Calculated properties

[r2SCAN+U+rVV10] VTiBr2Cl2 in P2/m (remark: the magnetic order is undecided): maximum local moment m_max = 2.49 μ_B, μ_0M_s = 0.08 T, energy of the lowest non-ferromagnetic order relative to the ferromagnetic state = -29.7 meV per magnetic atom
[r2SCAN+U+V (U and V by linear response)] NiCuF5 in C2, element: Cu: largest atomic magnetic moment from r²SCAN+U+V = 1.73 μ_B
[r2SCAN+rVV10] KNaIn2Te4 in I422: magnetic moment = 0.00 Bohr magnetons per atom
[r2SCAN with spin-orbit coupling in second variation] CrF3 in R-3: orbital magnetic moment of the most magnetic atom (r2SCAN) = -0.027 μ_B
[r2SCAN+rVV10] Bi2K3Br9 in P321: magnetic moment = 0.00 Bohr magnetons per atom
[r2SCAN+U] Co2ClF3 in R-3m: magnetic moment = 1.00 Bohr magnetons per atom
[r2SCAN+U] Mn5Cs9F24 in Pmmm (remark: the magnetic order is undecided): maximum local moment m_max = 3.35 μ_B, μ_0M_s = 0.06 T, energy of the lowest non-ferromagnetic order relative to the ferromagnetic state = -9 meV per magnetic atom
[PBE0] ZrTl3F7 in Fmm2: magnetic moment = 0.00 Bohr magnetons per atom